a free pair of neutral potassium and vanadium atoms (lowest electronic state found, unrestricted calculation) was studied in scalar-relativistic r2SCAN, where its ⟨S²⟩ at 1.1 Å equals 6.01, its ⟨S²⟩ at 1.2 Å equals 6.01, its ⟨S²⟩ at 1.3 Å equals 6.01, its ⟨S²⟩ at 1.4 Å equals 6.02, its ⟨S²⟩ at 1.5 Å equals 6.04 and its ⟨S²⟩ at 1.6 Å equals 6.06.
Within ωB97M-V//ωB97X-D3(BJ), the gas-phase dissociation GeH2(CF3) → GeH(CF3) + H (remark: not checked against measurements) is found to have a BDE at 0 K of 2.23 eV.
Within PBE0-D3(BJ)//ωB97X-D3(BJ), the gas-phase dissociative ionization e⁻ + AlH(OSiMe3) → Al(OSiMe3)⁺ + H + 2 e⁻ (remark: not checked against measurements) is found to have a thermochemical onset at 0 K of 9.91 eV.
Within DD-PBE0, nitrogen incorporated in place of oxygen in an amorphous oxide of In, Ga and Zn in the atomic ratio 1:2:1 (original O-site coordination: Ga, Zn and In at 1.85, 1.94 and 2.27 Å, respectively) (remark: a learned potential made the glass; not checked against measurements, and a related check on crystals missed; one site in one model) is found to have a reaction energy for filling the oxygen vacancy with ½N2 (charge state 0 → -1, Fermi level at the CBM, negative if favorable) of -0.07 eV and a reaction energy for filling the oxygen vacancy with ½N2 (charge state +2 → -1, Fermi level at the CBM, negative if favorable) of -2.08 eV.
Within RPBE//rev-vdW-DF2, the reaction Ru(hfac)2* + H* → Ru(hfac)* + Hhfac* on Ru(0001) (Hhfac: hexafluoroacetylacetone (enol), hfac: hexafluoroacetylacetonate) (remark: this method puts whole depositions too far uphill) is found to have a surface reaction energy ΔE, each adsorbate in its own cell of 0.50 eV.
interstitial H in amorphous In-Ga-O with an In/Ga atomic ratio of 1/1 (q = +1, hydroxyl with O–Ga = 2.04 Å and O–In = 2.09 Å, next O at 1.73 Å from H) was studied in r²SCAN (remark: a learned potential made the glass; this method's wavenumbers just missed their lab check), where its harmonic wavenumber of the O–H stretching mode equals 3344 cm-1, its O–H bond length equals 0.982 angstrom and its QB(H) equals 0.61 e.
Within r²SCAN, S substituting for Co at the coincidence interface of Si-terminated CoSi2(111) with N-terminated WC-type TaN(0001) (substitutional solute on the Co sublattice at 1.9 Å from the interfacial plane, 0.86 nm² per solute, 7:12 supercell matching, rotation 10.9°, in-plane strain in TaN of -2.2% and -2.2%) (remark: not checked against measurements; an idealized interface, with no sites tried inside the TaN; a lower structure may exist; the clean interface may be only metastable) is found to have a segregation energy relative to a substitutional site in bulk CoSi2 (negative = favorable segregation) of -1.07 eV.
Within r²SCAN, a Hf vacancy (VHf) in Al3Hf (space group I4/mmm) (tetragonal D0_22-ordered, space group I4/mmm (No. 139)) (remark: this method missed its lab check on diffusion in compounds) is found to have an in-plane migration energy Em (⊥ c) of 2.95 eV and a sum of defect formation energy and basal-plane migration barrier, stoichiometric crystal at 300 °C of 5.14 eV.
Within scalar-relativistic r2SCAN, a free pair of neutral cadmium and thallium atoms (most stable electronic state found, plus sign indicates excess positive charge on the Tl side) is found to have a dipole moment at R = 0.9 Å of 0.70 D, a dipole moment at R = 1 Å of -0.68 D, a dipole moment at R = 1.1 Å of 1.10 D, a dipole moment at R = 1.2 Å of 0.34 D, a dipole moment at R = 1.3 Å of 0.00 D and a dipole moment at R = 1.4 Å of -0.04 D.
the reaction IrCp(CO)2* → Ir(cyclo[CCHCHCHCH])(CO)2* + H* on Ir(211) was studied in harmonic transition-state theory on RPBE//rev-vdW-DF2 (remark: it probably has a faster way to split), where its lg(k_rev/s⁻¹) at 300 °C, site-normalised, unit coverages equals 0.9 and its log10 of the reactive sticking probability at 300 °C equals 0.0.
Within PBEsol + Boltzmann transport with a constant mean free path, ThCr2Si2-type YIr2Si2 (r2SCAN-relaxed structure) (remark: the same calculation in r2SCAN missed its lab check) is found to have an apparent carrier concentration from the magnitude of the mean Hall coefficient at 295 K of 1.63 ×10²² cm⁻³ and a carrier Hall mobility normalised to a mean free path of 1 nm at 295 K of 2.33 cm2/V·s.
Within rev-vdW-DF2 with HSE06 band edges, Mg on Ga's site in zinc-blende GaP (space group F-43m) (with the pure elements as reservoirs) (remark: not checked against measurements) is found to have a defect formation energy with EF halfway between the VBM and CBM of 0.00 eV and a lowest-formation-energy charge state at midgap of -1 e.